Calculated properties

DFT (PBE) run on AuAg2Sn intermetallic [No. 187] (remark: doubtful: it includes the strain energy of another functional's geometry) finished: heat of formation = 0.15 eV per atom
vdW-DF-cx run on ZrWO5 (zirconium tungsten oxide) [No. 31] (remark: doubtful: it includes the strain energy of another functional's geometry) finished: heat of formation = -2.81 eV per atom